DFT results

optB86b-vdW on r²SCAN geometries predicts that dissolved W in NiAl in Pm-3m (rich limits set by the pure elements or spontaneous vacancies, ignoring other compounds) (remark: the same calculation in r2SCAN missed its lab check; this route is in doubt) has an activation energy for Ni-vacancy-mediated diffusion at equilibrium under Ni-rich conditions, referenced to the most stable site of 5.14 eV and an equilibrium activation energy for diffusion by the Ni vacancy mechanism, relative to its most stable site (Al-rich limit) of 2.51 eV.